Computed values

When a nearest-neighbor Li_Zn–W_In pair in InGaZnO4 (P2/m, monoclinic) (ordered-cation model, ground-state structure for each q) is calculated with DD-r2SCAN (remark: not checked against measurements), the relaxation volume in charge state 0 is -4.8 Å^3. When HfO2:Ni (Pca2₁, 9.38% cation-site substitution, 4.69% of O sites vacant for charge balance) (relaxed lattice parameters and positions (zero stress), one Hf29Ni3O61 SQS, no configurational averaging) is calculated with PBEsol (remark: not checked against measurements; the gap is narrow, which makes responses unsure), the bulk modulus (Voigt–Reuss–Hill average) is 194 GPa and the shear modulus G (VRH) is 85 GPa.